Task: estimate the PBE0-D3(BJ) result for gaseous [MnCl2]2 (remark: a ground state's spin is unsure).
Answer: energy of the undecet relative to the singlet 6.0 kJ/mol

Task: estimate the r2SCAN-D4//PBE0-D3(BJ) result for gaseous [FeCl3]2 (remark: a ground state's spin is unsure).
Answer: energy of the undecet relative to the singlet 9.7 kJ/mol

Task: estimate the ωB97M-V//PBE0-D3(BJ) result for gaseous [MnI2]2 (remark: spin-contaminated; a ground state's spin is unsure).
Answer: energy of the undecet relative to the singlet 7.5 kJ/mol

Q: What does ωB97M(2)//PBE0-D3(BJ) give for gaseous [MnBr2]2 (remark: a ground state's spin is unsure)?
A: The energy of the undecet relative to the singlet is 7.0 kJ/mol.